Calculated properties

## clean InP(110) surface, surface P atom (bonded to 3 In, and to Si of the adsorbate; 0.3 Å below the adsorbate-free surface's top heavy atom) beside the adsorbed product of the step SiMe3(NMe2) → SiMe3* + NMe2*, adsorbed at an areal density of 0.68/nm²
r2SCAN on r2SCAN+rVV10 geometries results
remark: the product may have lower forms
atoms-in-molecules (AIM) charge on P in the ground state: -1.18 e
Bader charge on core-ionised P, counting the hole's positive charge: -1.10 e

## zinc-blende GaP (F-43m), O on P's site, charge -1, atom: P with 4 Ga at 2.35 to 2.76 Å, 3.3 Å from the defect
r2SCAN results
QTAIM atomic charge of P in the ground state: -0.78 e
change in P Bader charge relative to the perfect crystal: 0.02 e

## quartz (SiO2) (P3221), Ge atom occupying a Si lattice site adjacent to a P atom occupying a Si lattice site (Ge_Si–P_Si), charge +1, atom: P with 4 O at 1.53 to 1.54 Å, part of the defect
r2SCAN results
QTAIM atomic charge of P in the ground state: 3.85 e